diamond-cubic germanium, tungsten interstitial by HSE => double donor level (+/2+) above Ev 0.04 eV, double donor level (+/2+) below Ec 0.72 eV, donor level (0/+) above Ev 0.41 eV, donor level (0/+) below Ec 0.36 eV
monoclinic BaGa2Si2O8 (C2/c), oxygen vacancy defect, 8f site, fractional coordinates 0.25, 0.12, 0.0 by DD-RSH-CAM (remark: further charges may be stable) => transition level (0/2+) above Ev 5.01 eV, transition level (0/2+) below Ec 3.59 eV
rhombohedral MgAl2TiO6 (R3), cobalt at the magnesium position by r2SCAN with HSE06 band edges => triple donor level (2+/3+) above Ev 0.48 eV
defect chalcopyrite zinc gallium sulfide (I-4), zinc vacancy defect by HSE => transition level (0/2+) above Ev 0.61 eV, transition level (0/2+) below Ec 2.93 eV, transition level (2−/0) above Ev 1.23 eV, transition level (2−/0) below Ec 2.31 eV